Simulation summary

compound & system & method & remark & result \\
\hline
SiOCH, modeled as methylated amorphous SiO$_2$ with 2.8 Si-CH$_3$ and 1.4 OH per nm² & reaction Ru(tmm)(CO)3 → Ru(tmm)(CO)2* + CO (Ru(tmm)(CO)3 = tricarbonyl(trimethylenemethane)ruthenium) at a full inhibitor layer of HCOOH (bound by HCOOH + OH* → CHO2* + H2O; 1.4 per nm²), less one molecule per cell,, supercell area 1.45 nm², p$_{gas}$ = 10 Pa & transition-state theory on rev-vdW-DF2//r²SCAN+rVV10 & not checked against measurements; an unconfirmed saddle; one patch of a glass that a learned potential made; the slab may have a lower form; with estimated vibrations & Arrhenius activation energy of the reaction from the adsorbed state (250 °C) 1.76 eV; log10 of the rate constant of the reaction from the adsorbed state in s⁻¹ (250 °C) -3.8; log10 of the reverse rate constant in s⁻¹ (250 °C) 9.9; log10 of the reaction probability per collision (250 °C) -18.2 \\
Ru(0001) (clean surface) & reaction Ta(NtBu)(NMe2)3 → C10H26N4Ta* + H* (by C-H scission; Ta(NtBu)(NMe2)3 = (tert-butylimido)tris(dimethylamido)tantalum), supercell area 1.01 nm², p$_{gas}$ = 10 Pa & transition-state theory on r²SCAN+rVV10 & this method missed its lab check on sticking probabilities; crowded by its periodic images; with estimated vibrations & Arrhenius activation energy of the reaction from the adsorbed state (250 °C) 0.30 eV; log10 of the prefactor of the reaction from the adsorbed state in s⁻¹ (250 °C) 12.7; log10 of the rate constant of the reaction from the adsorbed state in s⁻¹ (250 °C) 9.8; log10 of the reverse rate constant in s⁻¹ (250 °C) 2.0; log10 of the reaction probability per collision (250 °C) 0.0 \\
a-Si$_3$N$_4$ slab terminated by NH$_2$ (4.3 nm⁻²) and NH (4.3 nm⁻²) & reaction N-H* + Hf(MeCp)2Me2 → N-Hf(MeCp)2Me* + CH4 (Hf(MeCp)2Me2 = dimethylbis(methylcyclopentadienyl)hafnium) at a full inhibitor layer of acetylacetone (enol) (bound by Hacac + NH2* → C5H7O2* + NH3; 3.4 per nm²), less one molecule per cell,, supercell area 1.16 nm², p$_{gas}$ = 10 Pa & transition-state theory on HSE06-D3(BJ)//r²SCAN+rVV10 & not checked against measurements; its edge-sharing tetrahedra may be unusually reactive; one patch of a glass that a learned potential made; the slab has a lower form; with estimated vibrations & Arrhenius activation energy of the reaction from the adsorbed state (250 °C) 2.65 eV; log10 of the rate constant of the reaction from the adsorbed state in s⁻¹ (250 °C) -14.2; log10 of the reaction probability per collision (250 °C) -24.7 \\
W(110) (clean surface) & reaction [C4H7O]* + MoOCl4 → Cl* + [C4H7O]MoOCl3* at a full inhibitor layer of butanal (bound by butanal → C4H7O* + ½ H2; 4.0 per nm²), supercell area 1.48 nm², p$_{gas}$ = 10 Pa & transition-state theory on rev-vdW-DF2//r²SCAN+rVV10 & not checked against measurements; from a constrained structure, not a true saddle; the adsorbed precursor is ionized, so this holds only at about one per cell; the top may be a constrained point on the way into the layer; with estimated vibrations & Arrhenius activation energy of the reaction from the adsorbed state (400 °C) 0.34 eV; log10 of the rate constant of the reaction from the adsorbed state in s⁻¹ (400 °C) 9.6; log10 of the forward rate per site in s⁻¹, ignoring the reverse reaction (400 °C) 3.7 \\